PBEsol+D3(BJ) predicts that Cs3F2Cl in P-3m1, no. 164 (remark: doubtful) has a mh* (harmonic average over directions) of 4.008 m₀.

PBEsol predicts that Ta3W2Mo4 in P-3m1 has a density of states N(E) averaged over approximately EF ± 0.4 eV of 0.482 states/eV per atom.

r2SCAN+rVV10 predicts that a substitutional Sn impurity at the vanadium site in tetragonal rutile VO2 (1 out of 8) has a substitution energy E_sub of 2.70 eV.

SCAN+rVV10 predicts that the (110) surface of LaYAuZn in P4mm (7.7 Å film) (remark: doubtful) has a density of states N(E) averaged over approximately EF ± 0.2 eV of 0.761 states/eV per atom.

r2SCAN+D3(BJ) predicts that Sn3GeSSe7 in Cm has a calculated maximum gap around the Fermi energy of 0.666 eV and a calculated highest occupied to lowest unoccupied eigenvalue gap of 0.666 eV.

HSE06 gives a substitutional Si impurity at the Ga site in ordered In0.75Ga0.25P0.5Sb0.5 in P1, no. 1 (1 out of 4) a calculated highest occupied to lowest unoccupied eigenvalue gap of 0.000 eV.

optB88-vdW predicts that LaFeAl2O6 in R3, no. 146 (remark: not the ground state) has a largest single-site spin moment (m_max) of 3.918 μ_B.

WC predicts that a substitutional Ni impurity at the Pd site in LuPdAs in P31m, no. 157 (1 out of 9) (remark: doubtful: it includes the strain energy of another functional's geometry) has a substitution energy E_sub of 0.62 eV.

r²SCAN gives a neutral O interstitial in TiMo2NbS8 in Imm2 (24-atom cell) a density of states N(E) averaged over approximately EF ± 0.4 eV of 0.161 states/eV per atom, an electron spin polarization in an energy window around EF of -6.68 %, a total spin magnetic moment of the cell of 1.905 μ_B and a largest single-site spin moment (m_max) of 0.407 μ_B.

PBEsol predicts that TiZnBi in I4/mmm has a lowest zone-center optical phonon frequency (negative if imaginary) of 66.43 cm^-1.

HSE06+D3 gives a sheet of Hf3TiSe8 in P2/m (2 layers) a mean nearest-neighbour distance of 2.613 Å, an out-of-plane distance between the outermost atoms of 9.485 Å and an average interlayer distance d of 6.304 Å.

r²SCAN gives the (100) facet of Zn2Sn2GeO8 in C2/m, no. 12 (10.4 Å thick) an ionisation energy of 7.55 eV.

r2SCAN+D4 predicts that the (001) facet of BaAgInP2 in C2/m, no. 12 (9.1 Å thick) has a CBM depth below vacuum of 2.27 eV.

r²SCAN gives a neutral In vacancy (7-fold site) in Ni3In7 in Im-3m (40-atom cell) a density of states N(E) averaged over approximately EF ± 0.4 eV of 0.346 states/eV per atom.

HSE06 gives the (11-20) surface of CdZn4S2Se3 in R3m (6.0 Å film) an ionisation energy of 6.41 eV.

SG4 gives the (10-10) facet of Sc3Pd2Ni in P-3m1, no. 164 (7.9 Å thick) (remark: doubtful: it includes the strain energy of another functional's geometry) a γ_surf of 1.60 J/m².

LDA predicts that a neutral Sn-site vacancy (next to 1 Si and 3 Sn) in ordered Sn0.375Si0.625 in P3m1, no. 156 (supercell of 32 atoms, under tin-rich conditions) (remark: doubtful: it includes the strain energy of another functional's geometry) has a defect formation enthalpy ΔHf of 0.96 eV.

PBEsol gives Ti3Ni4Bi4 in I-42m a mh* (harmonic average over directions) of 0.802 m₀.

HSE06 predicts that the (10-10) surface of Ba2MgF6 in P-3m1 (5.0 Å film) has a mean nearest-neighbour distance of 2.152 Å, a film thickness (nucleus to nucleus) of 3.371 Å and a shortest nearest-neighbor distance of 1.957 Å.

r2SCAN+D3(BJ)-ATM gives a substitutional Zr impurity at the Ti site in HfTi2Pt4Sb4 in I-42m, no. 121 (1 out of 8) a calculated maximum gap around the Fermi energy of 1.066 eV and a calculated highest occupied to lowest unoccupied eigenvalue gap of 1.066 eV.

PBEsol predicts that Ca4Au5In in P4/mmm, no. 123 has a compression modulus of 62 GPa.

HSE06 gives the (110) facet of ordered W0.4Mo0.6 in I4/mmm, no. 139 (4.4 Å thick) a density of states N(E) averaged over approximately EF ± 0.2 eV of 0.669 states/eV per atom.

SevenNet-0 (machine-learned potential) gives a substitutional Al impurity at the Zn site (6-fold site) in Cu2ZnO4 in R3m, no. 160 (1 out of 4) a substitution energy E_sub of -5.15 eV.

LDA gives a substitutional Si impurity at the As site (site 3 of 3) in Ca2TiNi3As4 in C222, no. 21 (1 out of 12) (remark: doubtful: the average over energy may be far from the value at the Fermi level itself, and can even change the other way) a density of states N(E) averaged over approximately EF ± 0.4 eV of 0.500 states/eV per atom.